Au2Al3 (space group P-3m1) / DFT-LDA / softest optical mode frequency at q = 0 (negative if unstable) 45.56 cm-1